DFT results

crystal & symmetry & case & theory & result \\
\hline
double perovskite WCoCa$_{2}$O$_{6}$ & - & neutral V$_\text{W}$ center, 40-atom cell & BEEF-vdW & computed highest occupied to lowest unoccupied eigenvalue gap 0.000 eV \\
AgSn2TeSe3 & R-3m & - & optPBE-vdW & average DOS within approximately ±0.4 eV of the Fermi level 0.426 states/eV per atom \\